DFT (PBEsol) run on Be3HgTeS3 (R3m) finished: formation energy per atom = -0.6 eV/atom
DFT-LDA run on Y2Sc5N7 (C2/m), (001) facet, t_film = 14.3 Å (remark: doubtful: it includes the strain energy of another functional's geometry) finished: specific surface energy = 2.0 J/m2
r2SCAN meta-GGA run on Pt2Co3Cu3 (C222) finished: magnetization M = 0.8 μB/atom
optB86b-vdW run on Mg2RhAl4Ge2 (C2/m), neutral V_Ge defect, pure-element reservoirs, 36-atom supercell (remark: doubtful: it includes the strain energy of another functional's geometry) finished: formation enthalpy = 1.6 eV
r2SCAN meta-GGA run on Hf6NiTe2 (P31m), Br substituting for Te, 1 in 6 finished: average DOS within approximately ±0.4 eV of the Fermi level = 0.620 states/eV per atom
r²SCAN+D3(BJ) run on BaMgIn3 (I-4m2) finished: average DOS within approximately ±0.4 eV of the Fermi level = 0.294 states/eV per atom
vdW-DF run on NbV3Mo2Si4 (Amm2) (remark: doubtful: it includes the strain energy of another functional's geometry) finished: mixing energy relative to Nb2MoSi2 and V2MoSi2 in the P4/mbm structure = 12.70 meV per atom
mBEEF run on TaIr (P4/mmm), (110) facet, t_film = 8.1 Å finished: electron work function = 4.8 eV
AM05 run on C49 TiSi2 (Cmcm), neutral Ti vacancy, 30-atom cell finished: average DOS within approximately ±0.4 eV of the Fermi level = 0.287 states/eV per atom
r²SCAN+rVV10 run on SrIr2In2 (P4/nmm), (100) facet, t_film = 6.7 Å finished: average DOS within approximately ±0.2 eV of the Fermi level = 0.551 states/eV per atom
r2SCAN meta-GGA run on MgC2 (P42/mnm), Ru_Mg defect, doped with 25% ruthenium finished: lattice parameter along the a axis = 3.860 Å, lattice parameter c = 4.764 Å, mean distance between the dopant and its 2 nearest neighbours = 2.071 Å, per-atom volume change ΔV/V0 = -7.162 %
DFT (PBEsol) run on Bi2SO6 (C2/c), (001) facet, t_film = 7.8 Å finished: CBM depth below vacuum = 2.8 eV
optB88-vdW run on 3R-AgInO2, Sb_In defect, 1 of 7 replaced finished: computed widest band gap in the vicinity of the Fermi level = 0.439 eV, computed energy gap between occupied and unoccupied states = 0.439 eV [observed: undoped AgInO2 (α, delafossite, R-3m): band gap 1.9 eV]
HSE06 hybrid DFT run on LiCrBr4 (P2/m), sheet, 3-layer stack finished: CBM depth below vacuum = 5.0 eV
r²SCAN0 run on BaSrGa4O8 (Imm2), Sn substituting for Ga, 1 in 8 finished: computed widest band gap in the vicinity of the Fermi level = 2.817 eV, computed energy gap between occupied and unoccupied states = 2.139 eV, M_tot per cell = 1 Bohr magnetons, largest atomic spin magnetic moment = 0.160 Bohr magnetons
DFT (PBEsol) run on Sr2Mg5In3 (P-4m2), neutral In_Mg defect (site 1 of 4), periodic cell with 30 atoms finished: average DOS within approximately ±0.4 eV of the Fermi level = 0.483 states/eV per atom